Simulation summary

RPBE//rev-vdW-DF2 run on reaction MoCl4(g) + Si2H6(g) → Mo(s) + 2 SiCl2(g) + 3 H2(g) (remark: this method missed its lab check, putting depositions too far uphill) finished: E_elec(products) − E_elec(reactants) = 0.41 eV, reaction free energy at 200 °C with each gas at 1 bar = -1.48 eV, reaction free energy at 300 °C with each gas at 1 bar = -1.83 eV, reaction free energy at 400 °C with each gas at 1 bar = -2.18 eV